CoAl2Se4 in P21/m was studied in r2SCAN+rVV10, where its crystal density equals 4.50 g/cm3 and its energy above the lowest-energy combination of other phases equals 14 meV/atom.
Within r2SCAN+U, ferberite (FeWO4) in P2/c is found to have a crystal density of 7.46 g/cm3 and an energy above the lowest-energy combination of other phases of -78 meV/atom. As measured, it has a density of 7.5 g/cm³ (ferberite, natural mineral).